Simulation summary

* gas-phase dissociative ionization e⁻ + Mo(acac) → Mo⁺ + acac + 2 e⁻, acac: acetylacetonato: B2GP-PLYP-D3(BJ)//ωB97X-D3(BJ) (remark: not checked against measurements; a ground state's spin is unsure) thermochemical threshold Eth(0 K) 10.27 eV
* Cl⁻ formation from gas-phase GaCl by electron attachment with loss of atomic Ga: B2GP-PLYP-D3(BJ)//ωB97X-D3(BJ) (remark: not checked against measurements) thermochemical threshold Eth(0 K) 1.23 eV
* dissociative ionization of gas-phase Sn(O)H by electron impact to give SnH⁺ + O + 2e⁻: CCSD(T)//ωB97X-D3(BJ) (remark: not checked against measurements) thermochemical threshold Eth(0 K) 10.86 eV
* gas-phase ion-pair formation e⁻ + HfCl3(SMe) → HfCl2(SMe)⁺ (rearranged) + Cl⁻ + e⁻: ωB97M-V//ωB97X-D3(BJ) (remark: not checked against measurements) thermochemical threshold Eth(0 K) 8.90 eV
* gas-phase dissociative ionization e⁻ + CH2FCH=CH2 → CH2FCHCH⁺ (rearranged) + H + 2 e⁻, parent molecule: 3-fluoropropene: B2GP-PLYP-D3(BJ)//ωB97X-D3(BJ) (remark: this method's mean absolute error is over its lab check's limit) thermochemical threshold Eth(0 K) 12.64 eV
* electron-impact fragmentation of TaCl₄(OAc) gas into the cation TaCl₃(OAc)⁺ and the atomic anion Cl⁻: PBE0-D3(BJ)//ωB97X-D3(BJ) (remark: not checked against measurements) thermochemical threshold Eth(0 K) 7.01 eV
* gas-phase ion-pair formation e⁻ + GeMeF2 → GeMeF⁺ + F⁻ + e⁻: ωB97M-V//ωB97X-D3(BJ) (remark: not checked against measurements) thermochemical threshold Eth(0 K) 9.48 eV
* gas-phase dissociative electron attachment e⁻ + InCl(NEtMe) → In(NEtMe) + Cl⁻: r²SCAN-D4//ωB97X-D3(BJ) (remark: not checked against measurements) thermochemical threshold Eth(0 K) -0.93 eV
* gas-phase dissociative ionization e⁻ + AlMe2(nPr) → AlMe2 + nPr⁺ (rearranged) + 2 e⁻: PBE0-D3(BJ)//ωB97X-D3(BJ) (remark: not checked against measurements) thermochemical threshold Eth(0 K) 10.35 eV
* the gas-phase dissociative ionization e⁻ + BaMe2 → BaMe⁺ + CH3 + 2 e⁻: ωB97M-V//ωB97X-D3(BJ) (remark: not checked against measurements) thermochemical threshold Eth(0 K) 6.69 eV
* the gas-phase dissociative ionization e⁻ + AlMe(NH2)2 → Al(NH2)2⁺ + CH3 + 2 e⁻: B2GP-PLYP-D3(BJ)//ωB97X-D3(BJ) (remark: not checked against measurements) thermochemical threshold Eth(0 K) 10.17 eV
* dissociative ionization of gaseous YS by electron impact to form Y⁺ + S + 2 e⁻: PBE0-D3(BJ)//ωB97X-D3(BJ) (remark: not checked against measurements; a ground state's spin is unsure) thermochemical threshold Eth(0 K) 11.72 eV